{"compound": "ZnO", "system": "Sn–vacancy defect pair (SnZn–VZn), charge +1, spin 1/2, about C1 symmetry, nucleus: Zn with 4 O at 1.93 to 2.00 Å, 2.0 Å from the atom with the most spin", "method": "DD-PBE0 on HSE06 geometries", "⁶⁷Zn electric quadrupole coupling e²qQ/h [MHz]": 17.8, "net unpaired spin inside the atomic Voronoi polyhedron [electrons]": 0.006}
{"compound": "InGaZnO4", "space_group": "P2/m, no. 10", "system": "N–Si defect pair (NO–SiGa), Ga and Zn ordered in rows, charge +1, spin 1/2, on the O site with 2 Ga and 2 Zn at a mean 2.03 Å, about C1 symmetry, nucleus: Zn with 3 O at 1.97 to 2.00 Å and 1 N at 2.04 Å, 2.04 Å from the atom with the most spin", "method": "PBEsol on HSE06 geometries", "⁶⁷Zn electric quadrupole coupling e²qQ/h [MHz]": -7.78, "net unpaired spin inside the atomic Voronoi polyhedron [electrons]": 0.010}